Computed values

compound, space group, method, volume [Å³/atom]
HfTaFe4Sn2, "P4/mmm, No. 123", r²SCAN, 15.1
Sc2SnTe5, "P-1, No. 2", r2SCAN+rVV10, 30.8
Ru3Ge2, P4132, r²SCAN, 14.2
Sr4CoN3, "C2/m, No. 12", r²SCAN, 21.7
KTiTe2, "P2/c, No. 13", r²SCAN, 30.4
Rh2Al2Bi, "Pmma, No. 51", r2SCAN+rVV10, 17.0
TiReO4, "Cmmm, No. 65", r²SCAN, 10.7
SrBiCdFeO6, "P2_1, No. 4", r2SCAN+U, 12.7